Simulation summary

- Al on Zn's site with added H near the interface of amorphous Al2O3 on ZnO(11-20), 2.3 Å from interface 1 on the ZnO side: HSE (remark: one site in one model; shallow levels aren't counted) stable charge across the gap of ZnO 2 e